Computed values

| Formula | Space group | System | Functional | Bulk modulus B [GPa] |
|---|---|---|---|---|
| Sc2Zr2NS3 | No. 160 | - | DFT (r2SCAN) | 143 |
| ZrCo3BeB | No. 191 | without spin polarization | DFT (r2SCAN) | 216 |